First-principles data

Formula & Space group & Case & Functional & Remark & Result \\
\hline
Ca2NbMoO6 & P21/c & - & r2SCAN+U & - & density 4.95 g/cm³; energy above competing phases -33 meV/atom \\
tetragonal Sn$_3$GaInMg$_3$Sb$_8$ & P$\bar{4}$ & (113) facet & r2SCAN & may be polar & surface energy 0.56 J/m² \\